Calculations on an excess Ir atom in non-crystalline TaN (relaxed from the largest voids, mean over sites) with DFT (r2SCAN) (remark: this method missed its lab check; a learned potential made the glass; other atoms move most in some hops; the glass settled further at some sites; single hops understate the barrier to diffusion) yield a lowest barrier for a single hop of 1.82 eV and an E$_{sol}$ at the TS of the minimum-barrier hop (vs. bulk Ir) of 2.45 eV.
With HISS, we obtain for an O vacancy near the interface of amorphous HfO2 on amorphous In3GaZn2O8 (6.4 Å into the amorphous In3GaZn2O8 from interface 1, at a site bonded to 1 Ga + 2 In + 1 Zn) (remark: one site in one model; a metastable level in HSE06; the glass itself may hold the carrier; not converged with the cell's size; the same calculation in HSE06 missed its lab check) an ε(+1/0) − E$_{VBM}$, a-In$_{3}$GaZn$_{2}$O$_{8}$ of 2.44 eV.
With DFT-PBEsol, we obtain for wurtzite Al0.83Sc0.17N with Gd on 8.33% of the cation sites (stress-free, one quasi-random Al36Sc8Gd4N48 cell, single domain) (remark: not checked against measurements) an e33 piezoelectric coefficient of 2.20 C m⁻², an e31 piezoelectric coefficient of -0.73 C m⁻², an e15 piezoelectric coefficient of -0.33 C m⁻² and an e31,f piezoelectric coefficient of a substrate-clamped film of -1.91 C m⁻².
With r2SCAN + transition-state theory with r2SCAN vibrations, we obtain for the aluminum self-interstitial (Al$_\text{i}$) in Al$_{2}$La (#227) (remark: this method missed its lab check on diffusion in compounds; the barrier is too low for transition-state theory) a log₁₀ of the defect's own diffusivity (cm²/s, not multiplied by defect concentration) at 300 °C of -4.0.
With CCSD(T)//ωB97X-D3(BJ), we obtain for the electron-induced loss of a singly charged fluorine cation from gas-phase ZrHF$_{3}$ leaving neutral ZrHF$_{2}$ and 2 free electrons (remark: not checked against measurements) a thermodynamic threshold energy at 0 K of 24.20 eV.
With rev-vdW-DF2, we obtain for HCl_ad → Cl_ad + H_ad on MoSi$_{2}$(10-11) (hexagonal, Si termination) (remark: this method missed its lab check) an intrinsic activation energy of the surface step, from the adsorbed reactant of 0.22 eV and an energy of the activated complex relative to the reactant in the gas phase of -0.04 eV.
With RPBE ΔSCF on r2SCAN+rVV10 geometries, we obtain for a surface Al atom (bonded to 6 Ni and 4 Al, and to As of the adsorbate; level with the adsorbate-free surface's top heavy atom; one of 2 alike) beside reacted AsH3 (split into AsH (on Al and Ni) and 2 × H (on Ni)) on NiAl(110) (clean surface) (coverage 1.08 per nm²) (remark: its lab check passed, but had no case like this; other products may be lower) a binding energy offset of the aluminum 2p3/2 photoemission peak from the substrate's own peak of 0.25 eV.
With transition-state theory with Eckart tunneling on PBE0-D3(BJ)//ωB97X-D3(BJ), we obtain for the protonolysis reaction NbBr$_{5}$(g) + HCl(g) → NbBr$_{4}$Cl(g) + HBr(g) (remark: the same calculation in ωB97M-V missed its lab check on rates) a log₁₀[k$_{∞}$(100 °C)/(cm³ molec⁻¹ s⁻¹)] of -15.2, a log₁₀[k$_{∞}$(200 °C)/(cm³ molec⁻¹ s⁻¹)] of -14.7, a log₁₀[k$_{∞}$(300 °C)/(cm³ molec⁻¹ s⁻¹)] of -14.4 and a log₁₀[k$_{∞}$(400 °C)/(cm³ molec⁻¹ s⁻¹)] of -14.2.
Calculations on isomerization of the cyclic adsorbate cyclo[CCCHCHCHCH]* to ring-opened CCHCHCHCHC* on Ru(10-11) with harmonic transition-state theory on r2SCAN+rVV10//rev-vdW-DF2 (remark: the same calculation in rev-vdW-DF2 missed its lab check on barriers) yield a decadic logarithm of the forward rate coefficient in s⁻¹ at 200 °C of 0.1, a decadic logarithm of the forward rate coefficient in s⁻¹ at 300 °C of 2.5, a decadic logarithm of the forward rate coefficient in s⁻¹ at 400 °C of 4.1 and a lg(k$_{rev}$/s⁻¹) at 300 °C of -5.2.
Calculations on the third transition state for Si–N bond cleavage by aqueous HCl in the silicon nitride cluster model SiF$_{3}$-N(SiH$_{3}$)$_{2}$ (3 further explicit waters, etchant at 1 mol/L, its parts already together, associative path; at this point: H transfer) with ωB97M-V/SMD//B3LYP-D4 yield a Si(central)–N(leaving) Wiberg index of 0.63, an intrinsic atomic orbital (IAO) charge on the Si center of 1.97 e and a q$_{IAO}$(leaving N) of -1.25 e.
Calculations on an In atom (with a share of the trapped electrons; neighbours O at 2.10, 2.11, 2.21 and 2.32 Å; nearest metal In at 2.96 Å; 1.51 Å from the defect) at an O vacancy (charge 0; the missing O was bonded to 3 In; nearest metals In at 1.5 Å, In at 2.0 Å, In at 2.3 Å, In at 3.4 Å and In at 3.6 Å) in amorphous In2O3 with r2SCAN ΔSCF (remark: not checked against measurements; a learned potential made the glass; it may ionize in a larger cell) yield an In 3d chemical shift in binding energy, referenced to the average of all In sites in the defect-free film of -0.51 eV.
Calculations on the 7 In atoms in amorphous In-Ga-Zn oxide (In:Ga:Zn = 1:3:6) (defect-free, quenched sample 3) with r2SCAN with semicore states (remark: such values missed their lab check, which had only other elements; a learned potential made the glass) yield a mean absolute ¹¹⁵In quadrupolar coupling constant C_Q over all sites of 262 MHz and a magnitude of the ¹¹⁵In quadrupole coupling constant C_Q averaged over the 5 atoms with 5 O nearest neighbors of 266 MHz.
Calculations on HF(a) → F(a) + H(a) on the Mo(110) surface predosed with carbon to a coverage of 11.6 atoms/nm² (1.12 nm² cell) with harmonic transition-state theory on optB88-vdW//rev-vdW-DF2 (remark: the same calculation in rev-vdW-DF2 missed its lab check on clean surfaces' barriers; the surface itself rearranges; the layer rearranges into a lower form than its reference; the layer has a lower arrangement that the search missed; counts from the reactant's rearranged layer; the search may have missed a lower arrangement of the layer; may include a further rebuilding of the surface) yield a log10 of the reverse rate constant in s⁻¹ at 300 °C, per site at unit coverages of -5.8.
With rev-vdW-DF2, we obtain for atomic H adsorbed on Pt(111), with a quarter layer of O in fcc hollows (2×2) (coverage 0.94 per nm²) (remark: not checked against measurements) an adsorption energy (negative if bound) of -2.80 eV and an E(adsorbate/surface) − E(surface) − ½E(H$_{2}$) of -0.37 eV.
Calculations on Al4 cluster adsorbed on clean TiN(100) (lowest form found, unreacted with the surface) with RPBE (remark: the same calculation in r2SCAN+rVV10 missed its lab check) yield a per-atom dissociation energy of the supported cluster into isolated adatoms of 0.60 eV, an energy cost of splitting off one atom as an isolated adatom of 1.06 eV, an E/atom above the bulk metal of 0.46 eV, a binding energy per atom relative to free atoms (positive = bound) of 2.70 eV and an E_2 + E_2 − E$_{N}$ (adsorbed clusters, N the total number of atoms) of 0.83 eV.
Calculations on one NH3 molecule on free-standing graphene with a six-atom hole (one ring) (in its physisorption well) with rev-vdW-DF2 on r2SCAN+rVV10 geometries (remark: the molecule can also react with the sheet) yield a size of the largest atomic moment that opposes the main one (in its PAW sphere) of 0.52 μB and a size of the largest atomic moment (in its PAW sphere) of 0.52 μB.
Calculations on a substitutional Ni atom in the top layer of W(100) with rev-vdW-DF2 yield a height of Ni relative to the top atomic plane of the clean surface of -0.23 Å, a displacement Δr of Ni from its nominal lattice site of 0.34 Å, a nearest-neighbor Ni–W distance of 2.57 Å, a Ni Bader charge of -0.39 e and a maximal displacement magnitude among host atoms of 0.28 Å.
With r2SCAN on r2SCAN+rVV10 geometries, we obtain for the reaction Si-O + HF → Si-F + H-O of one molecule with one Si-O bond in low-density amorphous form of SiO$_{2}$ (at one 1.61 Å bond picked as typical, with the attacked Si bonded to 4 O, and the leaving O to 2 Si at an angle of 146° to the bond) (remark: the same calculation in r2SCAN+rVV10 missed its lab check on reaction energies; the glass is a bond-switching model; the attacked bond doesn't fully break) a reaction energy relative to the gas-phase molecule and the pristine glass (negative = exothermic) of 0.34 eV.
Calculations on the Fd-3m germanium host with tellurium impurities at 3.12% occupancy of the Ge site (1.4×10²¹ cm⁻³) (periodic array of neutral dopants, at the undoped r2SCAN lattice, no spin-orbit coupling, conduction band edge taken at L) with TASK on r2SCAN geometries (remark: the same calculation in HSE06 missed its lab check; the band is ill-defined at some k-points; the mass is rough, as the band is strongly mixed; the sampled k-points may miss some valleys) yield a m*$_{opt}$ (electrons) of 0.248 m_e and a Drude plasma frequency of 3.90 eV.
With r2SCAN+rVV10//rev-vdW-DF2, we obtain for CO adsorbed on Al/Rh-terminated RhAl(110) (remark: the same calculation in rev-vdW-DF2 missed its lab check) an adsorption energy E$_{ads}$ (negative = bound) of -2.06 eV and a formation energy relative to CH$_{4}$(g), H$_{2}$O(g) and H$_{2}$(g) of 1.01 eV.
Calculations on wurtzite GaN with Be on 8.33% of the cation sites and Ti on 8.33% of the cation sites (stress-free, one quasi-random Ga40Be4Ti4N48 cell) with DFT (LDA) (remark: the same calculation in r2SCAN+rVV10 missed its lab check) yield an ε$_{xx}$^∞ (x ⊥ c) of 6.01 and an ε∞ (E ∥ c) of 6.32.
With r2SCAN + transition-state theory with r2SCAN vibrations, we obtain for V_Zr-V_Al divacancy in ZrAl (#63) (remark: this method missed its lab check on diffusion in compounds; a lower path may exist; uses lower magnetic states in which it wasn't relaxed) a log10(D$_{defect}$,c / cm² s⁻¹) at 300 °C of -10.9.
With rev-vdW-DF2//r2SCAN+rVV10, we obtain for hexafluorobutadiene adsorbed on Si(100)-(2×1), with one H on each dimer atom (coverage 0.85 per nm², intact) (remark: not checked against measurements; at best metastable, as a reacted form is lower in r2SCAN+rVV10) an adsorption energy (negative if bound) of -0.27 eV.
With r2SCAN-D4//ωB97X-D3(BJ), we obtain for the gas-phase ion-pair formation e⁻ + SnMe3Br → SnMe2Br⁺ + CH3⁻ + e⁻ (remark: not checked against measurements) a thermodynamic threshold energy at 0 K of 9.73 eV.